Relaxed structures from a DFT study of Sn at the coincidence interface of Rh(111) with β-Si3N4(0001)

They can include metastable forms and reference structures, such as a clean host or a free molecule. Learned potentials proposed many of the starting structures, and made any amorphous part.

A periodic cell (N96Rh124Si72Sn), relaxed in r2SCAN with the first 67 atoms held:
293
Lattice="13.4368 0 0 -6.7184 11.6366 0 0 0 22.7301" pbc="T T T"
Rh 10.272 2.327 1.402
Rh 6.217 4.758 1.366
Rh -0.51 6.887 1.366
Rh 3.595 9.337 1.402
Rh -5.709 11.634 1.366
Rh -0.433 11.614 1.402
Rh -0.466 2.345 1.535
Rh 4.921 2.306 1.535
Rh 8.904 4.659 1.485
Rh 2.261 6.991 1.535
Rh -1.768 9.264 1.485
Rh 6.298 9.356 1.485
Rh 11.728 0.051 1.618
Rh 7.529 2.377 1.618
Rh 0.896 9.215 1.618
Rh 3.647 0.031 1.661
Rh 8.957 0.002 1.681
Rh 2.267 2.318 1.717
Rh -1.8 4.586 1.661
Rh 0.871 4.637 1.717
Rh 3.578 4.687 1.717
Rh -3.114 6.835 1.651
Rh 4.869 7.025 1.661
Rh 7.474 7.039 1.651
Rh -4.362 9.404 1.651
N 11.208 1.064 20.898
N 2.041 1.397 20.892
N 6.912 1.42 20.898
N 4.489 4.951 20.892
N 0.186 5.294 20.892
N 8.804 5.269 20.897
N -2.246 8.872 20.897
N 6.876 9.138 20.897
N 2.033 9.158 20.898
Si 5.164 1.6 20.961
Si -1.199 2.488 20.961
Si 9.484 3.67 20.998
Si -1.53 5.523 21.014
Si 5.545 6.323 21.014
Si 2.751 7.554 20.961
Si 5.152 9.348 20.998
Si -1.201 10.26 20.998
Si -4.018 11.432 21.014
N -2.229 3.908 21.07
N 4.496 7.736 21.07
N -2.269 11.634 21.07
N 2.239 3.881 22.198
N 8.957 0.002 22.286
Si 10.708 0.246 22.33
Si 7.87 1.396 22.33
Si 1.521 2.25 22.301
N -0.155 2.424 22.279
N 4.697 2.535 22.279
Si 4.01 4.075 22.301
Si 1.185 5.318 22.301
N 2.175 6.682 22.279
N -4.48 7.76 22.282
Si 1.574 10 22.33
N 9.006 2.753 22.417
Si 8.342 6.039 22.371
N 6.59 6.101 22.415
N -1.86 6.539 22.415
Si -2.683 8.087 22.371
Si 7.775 9.152 22.371
N 4.597 10.22 22.417
N -0.169 10.305 22.417
N -4.733 10.638 22.415
Rh 6.28 1.543 3.687
Rh 11.613 1.561 3.683
Rh 8.923 6.194 3.749
Rh -3.107 8.526 3.745
Rh 2.246 8.565 3.692
Rh 7.605 8.578 3.746
Rh 0.879 1.541 3.758
Rh 3.624 1.564 3.821
Rh 8.95 1.576 3.791
Rh -0.475 3.849 3.826
Rh 4.946 3.888 3.762
Rh 7.598 3.897 3.805
Rh 10.293 3.869 3.804
Rh -1.787 6.202 3.793
Rh 0.875 6.237 3.754
Rh 6.249 6.209 3.79
Rh 3.554 6.252 3.817
Rh -0.459 8.532 3.807
Rh 4.907 8.558 3.786
Rh -4.478 10.887 3.785
Rh -1.777 10.877 3.797
Rh 0.877 10.866 3.79
Rh 3.587 10.869 3.794
Rh 6.28 10.873 3.801
Rh 2.235 3.893 3.873
Rh 2.219 0.806 5.945
Rh 7.612 0.806 5.946
Rh 10.298 0.782 5.95
Rh -4.487 7.772 5.878
Rh 2.213 10.098 5.944
Rh 4.942 0.809 5.977
Rh 12.97 0.801 5.96
Rh 0.871 3.117 6.006
Rh 3.584 3.099 6.004
Rh 6.268 3.106 5.982
Rh 8.957 3.131 5.988
Rh 11.635 3.092 5.99
Rh 4.917 5.427 5.951
Rh 7.597 5.442 5.963
Rh 10.288 5.449 5.965
Rh -0.435 5.452 5.951
Rh 2.247 5.457 6.002
Rh -1.791 7.765 5.968
Rh 0.896 7.779 5.974
Rh 3.553 7.786 5.972
Rh 6.266 7.779 5.953
Rh -5.825 10.11 5.959
Rh -3.144 10.097 5.955
Rh -0.48 10.108 5.977
Rh 4.936 10.095 5.957
Rh 0.865 0.028 8.119
Rh 8.939 0.026 8.124
Rh 3.543 0.05 8.09
Rh 6.243 0.072 8.136
Rh 6.263 4.65 8.137
Rh -1.758 4.686 8.098
Rh -3.186 7.024 8.132
Rh -0.441 7.02 8.144
Rh 4.911 6.97 8.088
Rh 7.642 7.027 8.119
Rh -4.493 9.283 8.125
Rh 3.57 9.33 8.105
Rh 4.939 11.619 8.144
Rh 2.221 2.347 8.168
Rh 10.321 2.328 8.153
Rh 7.637 2.394 8.19
Rh 0.892 4.683 8.157
Rh 3.584 4.671 8.173
Rh 8.982 4.689 8.179
Rh 2.23 6.973 8.236
Rh 6.256 9.291 8.172
Rh -1.843 9.353 8.169
Rh 0.81 9.369 8.157
Rh -0.435 2.34 8.257
Rh 4.903 2.37 8.272
Rh 6.322 6.229 10.17
Rh -1.843 6.275 10.191
Rh -4.533 10.822 10.171
Rh 8.981 1.596 10.331
Rh 2.221 3.907 10.3
Rh 10.463 3.862 10.288
Rh 4.807 8.421 10.302
Rh 3.55 10.895 10.263
Rh -1.869 11.046 10.285
Rh 0.805 11.027 10.34
Rh 11.641 1.433 10.357
Rh 6.35 1.707 10.38
Sn 2.027 8.68 10.373
Rh 6.225 10.807 10.391
Rh 0.924 1.469 10.517
Rh 3.534 1.728 10.53
Rh -0.318 3.801 10.492
Rh 4.963 3.978 10.497
Rh 7.676 3.965 10.492
Rh 0.76 6.19 10.479
Rh 8.98 6.219 10.46
Rh 7.595 8.527 10.47
Rh -3.221 8.573 10.48
Rh -0.622 8.584 10.472
Rh 3.416 6.152 10.566
N 2.093 1.34 12.277
Si 9.325 3.648 12.325
N 4.506 4.992 12.291
N 8.628 5.234 12.275
N 0.167 5.271 12.299
Si -1.554 5.533 12.314
Si 5.646 6.316 12.317
N -2.143 8.699 12.272
N 7.018 9.213 12.314
Si 5.326 9.462 12.326
Si -1.108 10.092 12.328
Si -4.017 11.336 12.314
N 11.246 1.189 12.39
N 6.792 1.275 12.381
Si 5.094 1.514 12.375
Si -1.178 2.556 12.369
N 11.09 3.929 12.379
N 4.665 7.8 12.411
N -2.236 11.468 12.385
Si 2.937 7.407 12.513
N 2.174 8.918 12.494
N 2.257 3.843 13.589
N 2.261 11.577 13.614
Si 10.72 0.209 13.671
Si 7.897 1.334 13.676
Si 1.573 2.248 13.677
Si 3.984 4.066 13.68
Si 1.205 5.226 13.702
Si 8.259 6.132 13.711
N -4.443 7.719 13.669
Si -2.707 7.899 13.707
Si 7.977 9.137 13.73
Si 1.606 9.941 13.716
N 4.766 10.265 13.746
N -0.159 2.486 13.77
N 4.666 2.452 13.766
N 8.887 2.789 13.754
N -2.014 6.322 13.784
N 6.544 6.31 13.793
N -0.147 10.117 13.761
N -4.461 10.549 13.79
N 2.313 6.569 13.865
N 11.209 1.018 15.164
N 2.022 1.392 15.152
N 6.952 1.385 15.168
Si 5.212 1.59 15.187
Si -1.189 2.429 15.183
Si 9.445 3.654 15.176
N 11.2 3.842 15.153
N 4.511 4.88 15.154
N 0.231 5.279 15.169
N 8.744 5.268 15.165
Si -1.52 5.451 15.198
Si 5.528 6.316 15.197
Si 2.745 7.537 15.246
N 4.492 7.744 15.169
N -2.212 8.765 15.159
N 2.033 9.136 15.217
N 6.963 9.16 15.17
Si 5.215 9.359 15.177
Si -1.172 10.184 15.179
Si -3.961 11.429 15.197
N -2.211 11.614 15.156
Si 10.715 0.173 16.597
Si 7.929 1.395 16.603
Si 1.54 2.249 16.593
N -0.211 2.423 16.62
N 4.727 2.448 16.619
N 8.949 2.83 16.629
N 2.252 3.858 16.582
Si 4.002 4.051 16.597
Si 1.207 5.274 16.612
Si 8.262 6.129 16.606
N -1.996 6.323 16.633
N 6.509 6.305 16.638
N -4.466 7.739 16.605
Si -2.718 7.931 16.605
Si 7.932 9.159 16.615
Si 1.54 10.011 16.623
N -0.212 10.183 16.634
N 4.731 10.209 16.621
N -4.476 10.591 16.639
N 2.251 11.617 16.598
N 2.236 6.7 16.666
N 11.218 1.015 18.042
N 2.006 1.397 18.043
N 6.948 1.427 18.047
N 4.507 4.896 18.04
N -2.217 8.777 18.047
Si 5.195 1.597 18.065
Si -1.195 2.449 18.06
Si 9.456 3.675 18.075
N -2.235 3.869 18.085
N 0.221 5.303 18.05
N 8.731 5.277 18.053
Si -1.529 5.481 18.09
Si 5.531 6.328 18.087
Si 2.739 7.558 18.087
N 4.488 7.747 18.093
N 2.008 9.161 18.067
N 6.945 9.185 18.053
Si 5.194 9.357 18.075
Si -1.196 10.21 18.076
Si -3.985 11.431 18.089
N -2.236 11.625 18.089
Si 10.71 0.18 19.481
Si 7.928 1.42 19.484
Si 1.526 2.263 19.475
N -0.223 2.446 19.494
N 4.711 2.454 19.492
N 8.965 2.839 19.526
N 2.243 3.873 19.49
Si 3.996 4.061 19.477
Si 1.204 5.296 19.483
Si 8.261 6.14 19.491
N 6.512 6.313 19.534
N -2.006 6.353 19.531
N 2.238 6.718 19.509
N -4.476 7.754 19.514
Si -2.729 7.955 19.493
Si 7.913 9.166 19.497
Si 1.524 10.031 19.488
N -0.223 10.217 19.527
N 4.703 10.209 19.521
N -4.499 10.594 19.536
N 2.242 11.635 19.512

A slab (N96Rh124Si72Sn), relaxed in r2SCAN with the first 67 atoms held:
293
Lattice="13.4368 0 0 -6.7184 11.6366 0 0 0 34" pbc="T T F"
N 11.208 1.063 15.329
N 2.041 1.396 15.323
N 6.912 1.42 15.329
N 4.489 4.951 15.323
N 0.187 5.293 15.323
N 8.804 5.268 15.328
N -2.246 8.872 15.328
N 6.876 9.137 15.328
N 2.033 9.157 15.329
Si 5.164 1.599 15.392
Si -1.199 2.487 15.392
Si 9.484 3.669 15.429
Si -1.53 5.523 15.445
Si 5.546 6.323 15.445
Si 2.751 7.554 15.392
Si 5.152 9.348 15.429
Si -1.201 10.26 15.429
Si -4.018 11.432 15.445
N -2.229 3.907 15.501
N 4.496 7.736 15.501
N -2.269 11.634 15.501
N 2.239 3.88 16.629
N 8.957 0.001 16.717
Si 1.521 2.249 16.732
N -0.155 2.424 16.71
N 4.697 2.535 16.71
Si 4.01 4.074 16.732
Si 1.185 5.317 16.732
N 2.175 6.682 16.71
N -4.48 7.759 16.713
Si 10.708 0.245 16.761
Si 7.87 1.396 16.761
N 9.006 2.753 16.848
Si 8.342 6.039 16.802
N 6.59 6.101 16.846
N -1.86 6.539 16.846
Si -2.683 8.087 16.802
Si 7.775 9.151 16.802
Si 1.574 9.999 16.761
N 4.597 10.22 16.848
N -0.169 10.304 16.848
N -4.733 10.638 16.846
Rh 6.217 4.757 18.527
Rh -0.51 6.887 18.527
Rh -5.709 11.633 18.527
Rh 10.272 2.327 18.563
Rh 8.904 4.658 18.646
Rh -1.767 9.263 18.646
Rh 3.595 9.336 18.563
Rh 6.298 9.356 18.646
Rh -0.433 11.614 18.563
Rh -0.466 2.344 18.696
Rh 4.921 2.306 18.696
Rh 2.261 6.99 18.696
Rh 3.647 0.03 18.823
Rh 8.957 0.001 18.842
Rh 11.728 0.05 18.779
Rh 7.529 2.376 18.779
Rh -1.799 4.586 18.823
Rh -3.114 6.835 18.813
Rh 4.869 7.025 18.823
Rh 7.474 7.038 18.813
Rh 0.896 9.214 18.779
Rh -4.362 9.404 18.813
Rh 2.267 2.317 18.878
Rh 0.871 4.637 18.878
Rh 3.578 4.686 18.878
N 4.479 -0.001 6.501
N -2.242 3.881 6.501
N 4.48 7.76 6.501
N 11.189 1.039 6.7
N 2.023 1.425 6.703
N 6.943 1.415 6.7
N 4.473 4.921 6.703
N 0.221 5.295 6.703
N 8.741 5.308 6.707
N -2.248 8.797 6.707
N 2.022 9.186 6.7
N 6.943 9.172 6.707
Si 5.361 1.446 6.943
Si 12.007 2.394 6.943
Si 9.504 3.922 6.95
Si 2.786 7.801 6.943
Si 5.362 9.204 6.95
Si -1.43 10.15 6.95
Si 2.787 0.04 6.951
Si -1.36 5.325 6.951
Si 5.29 6.274 6.951
N 8.957 0.001 8.095
Si 10.698 0.184 8.064
Si 7.929 1.417 8.064
Si 1.528 2.28 8.064
N 2.239 3.88 8.096
Si 3.98 4.064 8.064
Si 1.209 5.296 8.064
Si 8.246 6.16 8.07
N -4.479 7.759 8.104
Si -2.739 7.942 8.07
Si 7.929 9.175 8.071
Si 1.527 10.039 8.064
N 4.666 2.42 8.158
N -0.239 2.508 8.158
N 9.008 2.833 8.166
N -2.054 6.299 8.169
N 6.48 6.388 8.169
N 2.29 6.712 8.158
N 4.666 10.178 8.166
N -0.239 10.266 8.166
N -4.428 10.59 8.169
N 4.479 0.001 9.572
N 11.226 0.994 9.582
N 1.966 1.417 9.584
N 6.963 1.469 9.582
Si 5.214 1.614 9.627
Si -1.211 2.437 9.627
Si 9.432 3.71 9.636
N -2.24 3.88 9.572
N 4.509 4.875 9.584
N 0.243 5.349 9.584
N 8.683 5.297 9.59
Si -1.506 5.494 9.639
Si 5.509 6.316 9.639
Si 2.714 7.59 9.627
N 4.479 7.759 9.572
N -2.21 8.752 9.59
N 1.964 9.177 9.582
N 6.962 9.227 9.59
Si 5.214 9.372 9.636
Si -1.211 10.194 9.636
Si -4.005 11.467 9.639
N 8.957 0.001 11.034
Si 10.702 0.186 11.024
Si 7.925 1.42 11.024
Si 1.527 2.274 11.025
N -0.227 2.454 11.05
N 2.239 3.88 11.037
Si 3.986 4.067 11.025
Si 1.204 5.3 11.025
Si 8.246 6.154 11.032
N 2.237 6.728 11.05
N -4.48 7.759 11.044
Si -2.734 7.946 11.032
Si 7.923 9.177 11.032
Si 1.526 10.034 11.024
N 4.707 2.458 11.05
N 8.956 2.849 11.063
N -2.013 6.338 11.067
N 6.493 6.333 11.067
N -0.227 10.213 11.063
N 4.706 10.214 11.063
N -4.483 10.606 11.067
N 4.475 -0.001 12.518
N 11.214 1.024 12.472
N 1.995 1.408 12.472
N 6.943 1.444 12.472
Si 5.189 1.607 12.495
Si -1.204 2.462 12.495
Si 9.451 3.693 12.512
N -2.24 3.884 12.518
N 4.502 4.904 12.472
N 0.22 5.328 12.472
N 8.719 5.291 12.479
Si -1.53 5.494 12.52
Si 5.521 6.337 12.52
Si 2.732 7.572 12.495
N 4.481 7.757 12.517
N -2.223 8.787 12.479
N 1.996 9.172 12.472
N 6.939 9.2 12.479
Si 5.189 9.364 12.512
Si -1.205 10.22 12.512
Si -3.993 11.446 12.52
N 8.957 0.001 13.94
Si 10.706 0.185 13.91
Si 7.924 1.424 13.911
Si 1.523 2.269 13.908
N -0.227 2.453 13.924
N 4.707 2.458 13.924
N 2.239 3.88 13.927
Si 3.992 4.066 13.908
Si 1.202 5.305 13.908
Si 8.258 6.146 13.923
N 2.236 6.729 13.924
N -4.48 7.759 13.946
Si -2.734 7.96 13.923
Si 7.91 9.171 13.924
Si 1.524 10.032 13.911
N 8.962 2.843 13.956
N 6.509 6.32 13.964
N -2.009 6.358 13.964
N -0.225 10.221 13.956
N 4.697 10.213 13.956
N -4.502 10.6 13.964
Rh 6.285 1.527 20.849
Rh 11.618 1.546 20.847
Rh 2.25 8.556 20.849
Rh 0.888 1.525 20.921
Rh 4.949 3.884 20.92
Rh 10.287 3.852 20.95
Rh 0.878 6.219 20.92
Rh 8.921 6.186 20.913
Rh -3.103 8.508 20.91
Rh 4.914 8.556 20.946
Rh 7.617 8.571 20.91
Rh 3.634 1.546 20.977
Rh 8.953 1.557 20.957
Rh -0.476 3.833 20.978
Rh 2.239 3.873 21.041
Rh 7.599 3.889 20.962
Rh -1.781 6.182 20.964
Rh 3.559 6.248 20.978
Rh 6.246 6.203 20.965
Rh -0.453 8.51 20.962
Rh 0.889 10.85 20.956
Rh -4.467 10.878 20.966
Rh -1.765 10.857 20.951
Rh 3.592 10.858 20.96
Rh 6.29 10.863 20.965
Rh -0.438 0.775 23.133
Rh 2.243 0.768 23.135
Rh 4.939 0.775 23.14
Rh 7.617 0.776 23.127
Rh 10.302 0.769 23.126
Rh 6.263 3.107 23.132
Rh 8.948 3.106 23.141
Rh 11.64 3.086 23.142
Rh -0.457 5.426 23.133
Rh 4.929 5.434 23.132
Rh 7.598 5.436 23.148
Rh 10.287 5.419 23.126
Rh -1.792 7.737 23.148
Rh 0.89 7.746 23.133
Rh 3.574 7.766 23.139
Rh 6.27 7.772 23.124
Rh 8.957 7.755 23.094
Rh -3.121 10.073 23.128
Rh -0.45 10.069 23.143
Rh 2.234 10.081 23.127
Rh 4.938 10.087 23.144
Rh 0.888 3.101 23.177
Rh 3.584 3.093 23.178
Rh 2.244 5.432 23.176
Rh -5.807 10.091 23.151
Rh 0.894 0.001 25.321
Rh 11.644 0.001 25.319
Rh -0.456 2.321 25.319
Rh 4.932 2.319 25.318
Rh 7.609 2.319 25.317
Rh 10.296 2.321 25.299
Rh -1.796 4.647 25.318
Rh 6.266 4.646 25.318
Rh 8.954 4.653 25.309
Rh -3.141 6.972 25.297
Rh -0.444 6.976 25.319
Rh 2.241 6.984 25.321
Rh 4.927 6.982 25.318
Rh 7.612 6.985 25.296
Rh -4.472 9.304 25.299
Rh -1.792 9.3 25.313
Rh 0.9 9.304 25.319
Rh 3.583 9.31 25.3
Rh 6.275 9.306 25.313
Rh -3.132 11.63 25.321
Rh -0.445 11.631 25.3
Rh 2.239 11.631 25.308
Rh 2.243 2.331 25.358
Rh 0.9 4.643 25.357
Rh 3.574 4.649 25.356
Rh 0.858 1.514 27.492
Rh 3.623 1.509 27.496
Rh 6.277 1.541 27.474
Rh 8.955 1.54 27.464
Rh 11.634 1.548 27.474
Rh -0.507 3.866 27.496
Rh 4.978 3.866 27.49
Rh 7.633 3.879 27.475
Rh 10.279 3.877 27.472
Rh -1.791 6.205 27.456
Rh 0.878 6.249 27.488
Rh 6.272 6.201 27.456
Rh 8.957 6.211 27.457
Rh 3.605 6.254 27.492
Rh -3.142 8.526 27.458
Rh -0.46 8.544 27.476
Rh 2.243 8.539 27.472
Rh 4.937 8.548 27.472
Rh 7.622 8.527 27.459
Rh -1.781 10.84 27.472
Rh 6.262 10.842 27.475
Rh -4.482 10.86 27.456
Rh 0.906 10.861 27.465
Rh 3.575 10.865 27.465
Sn 2.239 3.875 27.834

A slab (N96Rh125Si72Sn), relaxed in r2SCAN with the first 67 atoms held:
294
Lattice="13.4368 0 0 -6.7184 11.6366 0 0 0 34" pbc="T T F"
N 11.208 1.063 15.329
N 2.041 1.396 15.323
N 6.912 1.42 15.329
N 4.489 4.951 15.323
N 0.187 5.293 15.323
N 8.804 5.268 15.328
N -2.246 8.872 15.328
N 6.876 9.137 15.328
N 2.033 9.157 15.329
Si 5.164 1.599 15.392
Si -1.199 2.487 15.392
Si 9.484 3.669 15.429
Si -1.53 5.523 15.445
Si 5.546 6.323 15.445
Si 2.751 7.554 15.392
Si 5.152 9.348 15.429
Si -1.201 10.26 15.429
Si -4.018 11.432 15.445
N -2.229 3.907 15.501
N 4.496 7.736 15.501
N -2.269 11.634 15.501
N 2.239 3.88 16.629
N 8.957 0.001 16.717
Si 1.521 2.249 16.732
N -0.155 2.424 16.71
N 4.697 2.535 16.71
Si 4.01 4.074 16.732
Si 1.185 5.317 16.732
N 2.175 6.682 16.71
N -4.48 7.759 16.713
Si 10.708 0.245 16.761
Si 7.87 1.396 16.761
N 9.006 2.753 16.848
Si 8.342 6.039 16.802
N 6.59 6.101 16.846
N -1.86 6.539 16.846
Si -2.683 8.087 16.802
Si 7.775 9.151 16.802
Si 1.574 9.999 16.761
N 4.597 10.22 16.848
N -0.169 10.304 16.848
N -4.733 10.638 16.846
Rh 6.217 4.757 18.527
Rh -0.51 6.887 18.527
Rh -5.709 11.633 18.527
Rh 10.272 2.327 18.563
Rh 8.904 4.658 18.646
Rh -1.767 9.263 18.646
Rh 3.595 9.336 18.563
Rh 6.298 9.356 18.646
Rh -0.433 11.614 18.563
Rh -0.466 2.344 18.696
Rh 4.921 2.306 18.696
Rh 2.261 6.99 18.696
Rh 3.647 0.03 18.823
Rh 8.957 0.001 18.842
Rh 11.728 0.05 18.779
Rh 7.529 2.376 18.779
Rh -1.799 4.586 18.823
Rh -3.114 6.835 18.813
Rh 4.869 7.025 18.823
Rh 7.474 7.038 18.813
Rh 0.896 9.214 18.779
Rh -4.362 9.404 18.813
Rh 2.267 2.317 18.878
Rh 0.871 4.637 18.878
Rh 3.578 4.686 18.878
Sn 7.714 7.148 5.305
N 4.491 0.014 6.501
N -2.252 3.919 6.495
N 4.475 7.74 6.495
Si 5.582 6.194 6.646
N 11.18 1.074 6.691
N 2.017 1.423 6.696
N 6.95 1.427 6.693
N 4.565 4.903 6.701
N 0.238 5.293 6.697
N 8.72 5.372 6.725
N -2.246 8.812 6.709
N 6.958 9.034 6.693
N 2.021 9.162 6.715
Si 5.366 1.479 6.939
Si 12.005 2.422 6.944
Si 5.332 9.127 6.948
Si 2.802 0.054 6.952
Si 9.505 3.966 6.954
Si -1.337 5.346 6.952
Si 2.825 7.789 6.954
Si -1.419 10.167 6.952
Si 10.715 0.188 8.047
Si 4.007 4.107 8.033
N 8.973 0.007 8.084
Si 7.933 1.421 8.057
Si 1.542 2.295 8.057
N 2.252 3.885 8.083
Si 1.231 5.3 8.064
N -4.466 7.747 8.071
Si -2.712 7.948 8.075
Si 7.945 9.166 8.099
Si 1.539 10.033 8.061
N 4.742 10.197 8.138
N 4.661 2.423 8.163
N -0.234 2.521 8.151
N 8.993 2.878 8.154
Si 8.216 6.152 8.184
N -2.046 6.303 8.17
N 6.501 6.354 8.208
N 2.294 6.709 8.168
N -0.232 10.272 8.169
N -4.44 10.591 8.156
N 4.475 -0.001 9.567
N 11.23 0.997 9.572
N 1.963 1.419 9.578
N 6.969 1.47 9.577
Si 5.212 1.621 9.62
Si -1.198 2.434 9.623
N -2.229 3.878 9.567
N 4.497 4.883 9.584
N 0.249 5.347 9.581
N 8.72 5.292 9.629
Si -1.492 5.493 9.643
Si 5.504 6.312 9.603
Si 2.724 7.59 9.625
N 4.484 7.775 9.571
N -2.21 8.755 9.59
N 1.976 9.184 9.584
N 6.973 9.227 9.583
Si 5.218 9.372 9.632
Si -1.207 10.201 9.637
Si -4.007 11.472 9.639
Si 9.454 3.702 9.651
N 8.961 0.002 11.03
Si 10.706 0.189 11.019
Si 7.926 1.416 11.023
Si 1.532 2.277 11.023
N -0.223 2.452 11.048
N 4.708 2.458 11.048
N 2.239 3.88 11.036
Si 3.988 4.072 11.016
Si 1.21 5.302 11.024
N -4.479 7.757 11.032
Si -2.731 7.943 11.035
Si 7.927 9.178 11.037
Si 1.531 10.034 11.024
N 8.964 2.843 11.066
Si 8.232 6.154 11.059
N -2.006 6.339 11.066
N 6.487 6.331 11.065
N 2.238 6.733 11.051
N -0.225 10.214 11.063
N 4.718 10.223 11.056
N -4.483 10.607 11.064
N 4.476 -0.001 12.514
N 11.215 1.026 12.468
N 1.996 1.408 12.47
N 6.945 1.444 12.47
Si 5.189 1.61 12.492
Si -1.202 2.461 12.493
Si 9.454 3.692 12.518
N -2.238 3.885 12.514
N 4.499 4.904 12.471
N 0.223 5.327 12.471
N 8.719 5.289 12.49
Si -1.525 5.494 12.522
Si 5.519 6.336 12.514
Si 2.733 7.572 12.495
N 4.481 7.76 12.517
N -2.224 8.787 12.478
N 1.999 9.175 12.472
N 6.94 9.2 12.476
Si 5.188 9.364 12.509
Si -1.204 10.221 12.513
Si -3.991 11.447 12.521
N 8.958 0.002 13.938
Si 10.707 0.186 13.909
Si 7.924 1.422 13.911
Si 1.525 2.27 13.908
N -0.226 2.453 13.923
N 4.708 2.458 13.923
N 2.239 3.88 13.926
Si 3.993 4.067 13.906
Si 1.203 5.305 13.909
Si 8.254 6.147 13.931
N 2.235 6.73 13.924
N -4.48 7.759 13.943
Si -2.733 7.96 13.925
Si 7.909 9.172 13.925
Si 1.525 10.032 13.911
N 8.963 2.841 13.957
N 6.506 6.321 13.963
N -2.008 6.359 13.962
N -0.225 10.221 13.955
N 4.7 10.214 13.953
N -4.502 10.6 13.962
Rh 11.618 1.543 20.849
Rh 2.249 8.554 20.85
Rh 0.89 1.523 20.922
Rh 6.285 1.525 20.85
Rh 4.947 3.883 20.922
Rh 0.877 6.216 20.921
Rh 8.921 6.184 20.914
Rh -3.104 8.507 20.913
Rh 4.915 8.553 20.949
Rh 7.617 8.568 20.913
Rh 3.631 1.539 20.979
Rh 8.952 1.554 20.959
Rh -0.479 3.836 20.979
Rh 2.238 3.871 21.032
Rh 7.598 3.889 20.963
Rh 10.286 3.851 20.952
Rh -1.786 6.182 20.963
Rh 3.564 6.247 20.979
Rh 6.25 6.203 20.963
Rh -0.454 8.507 20.964
Rh 0.888 10.847 20.958
Rh -4.467 10.871 20.963
Rh -1.767 10.854 20.953
Rh 3.593 10.856 20.961
Rh 6.292 10.861 20.966
Rh -0.441 0.769 23.133
Rh 2.243 0.771 23.149
Rh 4.942 0.77 23.14
Rh 7.616 0.773 23.129
Rh 10.303 0.765 23.128
Rh 6.266 3.102 23.133
Rh 8.947 3.102 23.144
Rh 11.637 3.081 23.143
Rh -0.45 5.418 23.149
Rh 4.921 5.426 23.148
Rh 10.289 5.414 23.131
Rh 0.89 7.744 23.134
Rh 8.957 7.75 23.092
Rh 3.573 7.765 23.14
Rh 6.268 7.766 23.129
Rh -3.122 10.072 23.131
Rh -0.45 10.065 23.144
Rh 2.233 10.077 23.129
Rh 4.938 10.084 23.145
Rh 0.886 3.097 23.166
Rh 3.585 3.088 23.167
Rh 2.244 5.431 23.165
Rh 7.595 5.432 23.152
Rh -1.791 7.731 23.152
Rh -5.807 10.088 23.155
Rh -0.458 2.316 25.312
Rh 2.241 2.318 25.338
Rh 4.934 2.313 25.312
Rh 7.61 2.314 25.323
Rh 10.294 2.315 25.304
Rh -1.799 4.641 25.324
Rh 0.894 4.643 25.338
Rh 3.58 4.647 25.336
Rh 6.267 4.641 25.323
Rh 8.953 4.646 25.319
Rh -3.144 6.97 25.298
Rh -0.444 6.974 25.323
Rh 2.241 6.984 25.311
Rh 4.924 6.981 25.323
Rh 7.614 6.983 25.297
Rh -4.472 9.296 25.3
Rh -1.79 9.297 25.32
Rh 0.9 9.301 25.323
Rh 3.583 9.307 25.304
Rh 6.271 9.302 25.32
Rh -5.828 11.632 25.324
Rh -3.129 11.624 25.324
Rh -0.444 11.625 25.304
Rh 2.239 11.627 25.312
Rh 4.924 11.633 25.324
Rh 0.894 1.545 27.476
Rh 3.587 1.541 27.479
Rh 6.271 1.541 27.471
Rh 8.954 1.542 27.47
Rh 11.64 1.548 27.471
Rh -0.456 3.871 27.481
Rh 2.238 3.873 27.492
Rh 4.926 3.872 27.475
Rh 7.611 3.875 27.477
Rh 10.298 3.874 27.475
Rh -1.791 6.203 27.46
Rh 0.896 6.202 27.474
Rh 3.584 6.206 27.479
Rh 6.271 6.2 27.46
Rh 8.956 6.203 27.46
Rh -3.139 8.525 27.462
Rh -0.449 8.526 27.479
Rh 2.242 8.53 27.471
Rh 4.927 8.529 27.475
Rh 7.617 8.526 27.463
Rh -4.483 10.855 27.462
Rh -1.791 10.853 27.476
Rh 0.899 10.855 27.471
Rh 3.58 10.859 27.472
Rh 6.27 10.856 27.478
